r²SCAN + T-matrix and Boltzmann transport predicts that the Mn<sub>i</sub> defect in 3C-silicon carbide (F-43m) (charge +2, 5 unpaired electrons, no free-carrier scattering) (remark: this method missed its lab check on dopants that give free carriers; the defect's scattering is probably a little low; leaves out scattering by the defect's spin or reorientation; may not be converged in the phonon mesh) has a k<sub>L</sub> (300 K, defect conc. 1e17 cm⁻³) of 504 W/m·K, a lattice thermal conductivity κ<sub>L</sub> (300 K, 1e18 defects/cm³) of 490 W/m·K, a lattice thermal conductivity at 300 K for a defect concentration of 1 × 10¹⁹ cm⁻³ of 406 W/m·K and a k<sub>ph</sub> (300 K, defect conc. 1e20 cm⁻³) of 224 W/m·K.